Calculated properties

Q: What does PBE give for a two-dimensional crystal of O2 W1 (remark: doubtful: it includes the strain energy of another functional's geometry)?
A: The enthalpy of formation is -1.97 eV atom⁻¹.

Task: estimate the r2SCAN result for a two-dimensional crystal of Se2 Ti1 (bilayer, 0° twist, Se atop Se).
Answer: DOS near E$_F$ (about ±0.2 eV) 0.254 states/eV per atom

Task: estimate the BLYP+D3 result for Mg1 Se2 Zn1 (space group Pmc2$_1$, no. 26) (superlattice, 3/3 stacking).
Answer: m$_e$* 0.16 m_0

Q: What does PBEsol give for Al1 As2 Ga1 (space group Pmc2$_1$, no. 26)?
A: The m$_e$* is 0.08 m_0.

Task: estimate the LDA result for Ge1 Se4 V1 (space group P$\bar{3}$m1, no. 164) (superlattice, 1/1 stacking).
Answer: net spin moment 0.09 μ_B/atom

Task: estimate the r²SCAN+rVV10 result for a two-dimensional crystal of Co1 O2 (bilayer, parallel stacking, O over Co).
Answer: vacuum work function 8.11 eV

Task: estimate the PBEsol result for Li2CuAgF4 (space group P-6m2) (1 + 1 superlattice).
Answer: enthalpy of formation -1.90 eV atom⁻¹

Task: estimate the r2SCAN result for 1T-NiTe$_2$ (remark: doubtful: it includes the strain energy of another functional's geometry).
Answer: enthalpy of formation -0.22 eV atom⁻¹
In experiments on it, the formation enthalpy is -21 kcal/mol, or -0.304 eV/atom (298 K).